Calculated properties

Formula; Space group; Case; Method; Result
TiH2 (titanium(II) hydride); -; (110)-oriented slab, around 8 Å in thickness; revPBE; density of states within about 0.2 eV of the Fermi energy 0.513 states/eV per atom
ZrTaS4; P2/m; two-dimensional structure, 1L nanosheet; DFT-PBE; density of states within about 0.2 eV of the Fermi energy 0.358 states/eV per atom
AuGe2; Fm-3m; -; DFT-PBE; "density of states within about 0.2 eV of the Fermi energy 0.520 states/eV per atom; avg. Fermi velocity vF 8.623 10⁵ m/s"
niccolite (nickel monoarsenide); -; (10-10) surface plane, t_film = 6.3 Å; r2SCAN+rVV10; density of states within about 0.2 eV of the Fermi energy 0.858 states/eV per atom